First-principles data

HfO2 (Pca21, #29), Ta–N defect pair (Ta(Hf)–N(O)), charge +1, spin 1/2, on the O site with 3 Hf at a mean 2.10 Å, about C1 symmetry, nucleus: Ta with 1 N at 2.00 Å and 6 O at 2.02 to 2.15 Å, part of the defect, 2.0 Å from the atom with the most spin; r²SCAN on HSE06 geometries (remark: transition-metal guests' couplings missed their lab check; the electron may be partly the host's own; the isotropic part lacks core polarization; in a test radical the isotropic part was over 25% off the all-electron value); ¹⁸¹Ta anisotropic hyperfine parameter b (A∥ = a + 2b) 2.09 MHz
4H-SiC, Ta-on-Si substitution (Ta(Si)), 4H polytype, charge 0, spin 1/2, on the quasi-cubic site of Si, about C1 symmetry, nucleus: Ta with 5 C at 2.02 to 2.92 Å, part of the defect and with the most spin; PBEsol on HSE06 geometries (remark: transition-metal guests' couplings missed their lab check; not fully relaxed; the orbital term is left out, and may be large; the isotropic part lacks core polarization); ¹⁸¹Ta anisotropic hyperfine parameter b (A∥ = a + 2b) -39.3 MHz